First-principles data

pyrochlore Hf₂Sm₂O₇ by DFT-r2SCAN -> bulk modulus B 184 GPa
HfSrS₂ in P6₃/mmc by DFT-r2SCAN -> bulk modulus B 97 GPa
lithium platinate in C2/m by DFT-r2SCAN -> bulk modulus B 118 GPa
GaCuLa₃S₇ in P6₃ by DFT-r2SCAN -> bulk modulus B 63 GPa